Simulation summary

diffusion of the pair of substitutional P and a vacancy on Al sites in bulk CsCl-type IrAl by r2SCAN (remark: not checked against measurements) => migration barrier 2.63 eV
zinc-blende GaAs in F-43m, helium hopping between interstitial positions, path: the lowest for long-range travel, charge 0 by HSE06 => migration barrier 0.66 eV